Calculated properties

Hf2ZrCN2 [I4mm] by PBEsol -> formation energy from the elements -1.70 eV atom⁻¹